{"formula": "bare GaAs (110) substrate", "case": "surface As atom (bonded to 3 Ga, and to Mo of the adsorbate; 0.2 Å below the adsorbate-free surface's top heavy atom) beside intact adsorbed MoF6, adsorption density 0.74 nm⁻²", "xc": "r2SCAN ΔSCF on r2SCAN+rVV10 geometries", "remark": "its lab check passed, but had no case like this", "ΔEB(As 3d5/2) relative to the substrate line [eV]": 0.23, "ΔBE_initial(As 3d5/2) vs. substrate peak [eV]": 0.33, "As 3d5/2 final-state shift vs. the substrate line [eV]": -0.10}